NiInSn intermetallic (F-43m) was studied in RPA@r²SCAN, where its NiSn2–NiIn2 mixing energy (Fm-3m endmembers as reference) equals -48.88 meV per atom.